Computed values

With r2SCAN+rVV10, we obtain for a neutral Ni vacancy in Co3NiAl4 in P4/mmm (32-atom cell, from the pure elements) (remark: doubtful) a defect formation enthalpy ΔHf of 1.34 eV.
Calculations on a neutral K monovacancy (9-fold site) in KTaS5 in P21/c (56-atom cell, chemical potentials of the pure elements) with DFT-r2SCAN yield a defect formation enthalpy ΔHf of 3.82 eV.
With DFT-HSE06, we obtain for a neutral Br-on-Mo antisite in Mo3S3Br in R-3 (28-atom cell, from the pure elements) (remark: doubtful: it includes the strain energy of another functional's geometry) a defect formation enthalpy ΔHf of 4.61 eV.
Calculations on a neutral P-on-As antisite (site 2 of 6) in Ga4PAs3 in P3m1 (48-atom cell, from the pure elements) with PET-OMat-S (machine-learned potential) yield a defect formation enthalpy ΔHf of -0.16 eV.